CuAl31Sn16Te16 (P2)
functional: HSEsol
volume per atom: 29 Å3/atom

Ga27As25N2 (P1)
functional: DFT-r2SCAN
magnetization M: 0.0 μ_B/atom